First-principles data

* atomic F adsorbed on α-quartz SiO2(0001) with 9.7 geminal silanols per nm², coverage 0.70 per nm²: rev-vdW-DF2//r2SCAN+rVV10 (remark: the same calculation in r2SCAN+rVV10 missed its lab check; a bond of the surface opens) energy of adsorption, negative when adsorption is favorable -1.16 eV, adsorption energy per half F2 molecule consumed, free F2 as reference 0.01 eV
* HBr adsorbed on Si(110), with one H on each top Si atom, coverage 0.80 per nm², intact: r2SCAN+rVV10 (remark: not checked against measurements) energy of adsorption, negative when adsorption is favorable -0.15 eV
* Ru(cod)(CO)3 adsorbed on Ru(0001), cod: 1,5-cyclooctadiene: r2SCAN+rVV10//rev-vdW-DF2 (remark: the same calculation in rev-vdW-DF2 missed its lab check; a ligand is bound by another atom than usual) Ead (negative = bound) -4.78 eV, E_f (vs. Ru(s), CH4(g), H2O(g), H2(g)) 10.87 eV
* SiH3 adsorbate on a fluorinated α-Al2O3(0001) slab, 15.3 bridging F atoms/nm², coverage 0.73 per nm², intact: r2SCAN+rVV10 (remark: not checked against measurements) energy of adsorption, negative when adsorption is favorable -0.15 eV
* Si(OEt)4 adsorbed on fluorinated monoclinic HfO2(-111), with 18.3 F per nm², coverage 0.76 per nm², intact: HSE06-D3//r2SCAN+rVV10 (remark: not checked against measurements; the surface is metastable, as it has a lower form; a bond of the surface opens) energy of adsorption, negative when adsorption is favorable -2.15 eV
* 2,2,6,6-tetramethyl-3,5-heptanedione (enol) adsorbed on bare Mo(110), coverage 0.65 per nm², intact: vdW-DF2 (remark: the same calculation in r2SCAN+rVV10 missed its lab check) energy of adsorption, negative when adsorption is favorable -1.38 eV